Simulation summary

Compound, Symmetry, Case, Method, Median mean free path of heat-carrying phonons [nm], Median group velocity v_g of the heat carriers [km s⁻¹], Thermal-conductivity-weighted median phonon lifetime [ps]
MoW, "Fd-3m, cubic", at T = 600 K, r2SCAN, 37, 2.8, 16
Sr6GeO8, Fm-3m, at 300 K, r2SCAN, 51, 3.2, 13